Simulation summary

LC-ωPBE predicts that a Ga dangling bond (backed by two As and one O) near the interface of Al2O3 on Ga-terminated GaAs(001) (0.8 Å into the GaAs from interface 1, the upper cation-terminated (001) face of GaAs against Al2O3, total charge 0, reaction: among the atoms of Ga• + HF, a step that breaks As-Ga, Al-O and F-H and forms Al-F) (remark: one path at one site in one model; an end point may not be fully relaxed; not checked against measurements) has an energy of the initial state relative to the neutral dangling bond alone and HF in the gas of 0.04 eV and an energy of the final state relative to the neutral dangling bond alone and HF in the gas of -1.15 eV.